Compound & Symmetry & Case & Method & Isotropic part of the nitrogen-14 hyperfine tensor [MHz] & ¹⁴N anisotropic hyperfine constant b (A∥ = a + 2b) [MHz] & ¹⁴N nuclear quadrupole coupling constant [MHz] & EFG asymmetry (V$_{xx}$ − V$_{yy}$)/V$_{zz}$ & Spin density integrated over the atom's Voronoi cell [electrons] & Local s-channel spin population (PAW-sphere projection) [electrons] \\
\hline
β-silicon nitride & P6$_{3}$/m, no. 176 & O$_{\mathrm{i}}$-P$_{\mathrm{Si}}$ associate, charge 0, spin 1/2, about Cs symmetry, nucleus: N with 3 Si at 1.73 Å, 2.8 Å from the atom with the most spin, mean of 2 alike & HSE06 & 1.43 & 1.12 & -2.33 & 0.09 & 0.016 & 0.001 \\